Calculated properties

[PBEsol+U] SrV3(BO3)4 (P1): maximum squared thickness-shear coupling factor = 3.3 %, thin-film piezo coefficient e31f (max.) = 0.89 C/m², (e_31,f²/ε)_max = 5.8 GPa